Calculated properties

Task: estimate the r2SCAN+rVV10 result for the etch step NF3(g) → 3 F (each on 1 Ga) + N (on 1 N), which frees N2, with the surface's Ga-N formed, and Ga-N and Ga-N parted (NF3 breaking its N-F bond) on bare GaN(10-10) (0.99 nm² cell).
Answer: F-N distance at the transition state (a bond that the reaction breaks) 1.63 Å and lower bound on the transition state's imaginary frequency 260 cm-1